We ran GGA-PBEsol on anti-K2NiF4-type Ca4P2O and found that its bulk elastic modulus is 66 GPa.

When CsMgAs (C2/m) is calculated with GGA-PBEsol (remark: doubtful), the low-frequency dielectric constant is 11.1.

When TiMnIrNi (Pmmm) is calculated with GGA-PBEsol (remark: not the ground state; doubtful: it relaxed to a cell whose proportions differ from the given one's by over 8%), the heat of formation is -0.44 eV atom⁻¹.

When GeS2 (P2_1/c) is calculated with HSE06+D3(BJ), the computed minimum direct band gap is 3.589 eV.

We ran SG4 on LaLuO3 (Pnma) and found that its volume is 14.4 Å³ per atom.

When ordered Cd0.2Zn0.8S0.4Se0.6 (R3m) is calculated with LDA, the volume is 21.5 Å³ per atom.

We ran r²SCAN on ordered HfPTe0.5Se0.5 (Imm2) and found that its D_calc is 8.640 g/cm^3, its average distance from each atom to its closest neighbor is 2.646 Å, its lattice parameter a is 3.586 Å, its lattice constant b is 5.125 Å, its c is 13.08 Å and its average distance from the Hf site to its 9 nearest neighbors is 2.829 Å.

We ran HLE17 on MgY2O4 (Cmce) (remark: doubtful) and found that its directionally averaged hole effective mass (harmonic mean) is 2.022 m₀.

We ran GGA-PBEsol on Ta3Mn3Ir3AlTl2 (Imm2) and found that its density of states within about 0.4 eV of the Fermi energy is 0.563 states/eV per atom, its highest Γ-point phonon frequency of the simulation cell is 333.1 1/cm and its energy relative to the composition-weighted average of TaMnIrAl and TaMnIrTl in their F-43m forms is -2.091 meV/atom.

We ran r²SCAN on K2Li2HfTe4 (C222) and found that its volume is 34.7 Å³ per atom.

We ran HSE on TaNbCN (P-6m2) and found that its computed band gap is 0.00 eV.

We ran HSE on 2H-VTe2 (at the lattice parameters of MoTe2) and found that its net spin moment is 0.33 μB per atom.